Computed values

| Compound | System | Functional | Remark | Niobium character of the conduction band edge [%] | Minority-minus-majority spin splitting of the conduction band minimum (CBM) [eV] |
|---|---|---|---|---|---|
| α-Ga2O3 (R-3c) doped with Nb on 6.25% of the Ga sites (2.6×10²¹ cm⁻³) | non-SOC calculation, ordered array of neutral impurities, host at its undoped r2SCAN lattice constants | LAK on r2SCAN geometries | not checked against measurements | 0.8 | 0.043 |